With r2SCAN, we obtain for an interstitial Cl atom in Ag (metallic silver) (Fm-3m, no. 225) (most stable position, Cl coordination: 6 Ag) a ħω_min of the three Cl normal modes (frozen host) of 29 meV, a Cl LVM energy (middle of 3 modes, fixed host) of 29 meV and a vibrational quantum hν of Cl in a rigid host (stiffest of three modes) of 29 meV. Calculations on Cl bound to the W vacancy in W2C (tungsten hemicarbide) (P-31m, no. 162) (Cl coordinated by 3 W and 5 C, host C displaced from the lattice sites) with r2SCAN yield a ħω_min of the three Cl normal modes (frozen host) of 41 meV, a Cl LVM energy (middle of 3 modes, fixed host) of 42 meV and a vibrational quantum hν of Cl in a rigid host (stiffest of three modes) of 46 meV.